formula  space group  case  method  calculated band-gap energy [eV]
niobium diphosphide  C2/m, no. 12  +1.2% uniaxial strain parallel to [010]  HISS+SOC  0.00